Calculated properties

formula & space group & case & method & result \\
\hline
Na$_2$Se & P6$_3$/mmc & pressure: 0.5 GPa & PBE & elastic constant C33 30.81 GPa; elastic constant C44 15.62 GPa; Poisson's ratio (Hill average) 0.368 \\
spinel Co$_3$S$_4$ & - & - & r2SCAN & density of states within about 0.4 eV of the Fermi level 0.620 states/eV per atom \\
Ge$_2$Si$_9$C & P3m1 & (0001) biaxial strain, ε = +1.6% & PBEsol & strain normal to the (0001) plane -0.570 % \\
Rb$_2$PbClF$_6$ & Fm$\bar{3}$m & - & PET-MAD-S 1.6 (machine-learned potential) & formation energy -2.13 eV per atom \\